Simulation summary

Calculations on a shorted capacitor of wurtzite Al0.67Sc0.33N (0001) between Mo(110) electrodes (8 cation planes thick, ordered alloy with zigzag chains of the rarer cation, bcc Mo strained to fit the film, abrupt single-domain model, with 1/3 H added for each outermost cation at its top interface, at the top electrode) with RPBE on r2SCAN+rVV10 geometries (remark: the same calculation in r2SCAN+rVV10 missed its lab check; includes any change in the interface's bonding) yield an electron barrier change ΔΦn upon polarization switching (away from the electrode minus toward it) of -0.29 eV.

With LDA on r2SCAN+rVV10 geometries, we obtain for a shorted capacitor of wurtzite Ga0.67Sc0.33N (0001) between Rh(111) electrodes (8 cation planes thick, ordered alloy with zigzag chains of the rarer cation, fcc Rh strained to fit the film, abrupt single-domain model) (remark: the same calculation in r2SCAN+rVV10 missed its lab check; includes any change in the interface's bonding) an electron barrier change ΔΦn upon polarization switching (away from the electrode minus toward it) of -0.28 eV.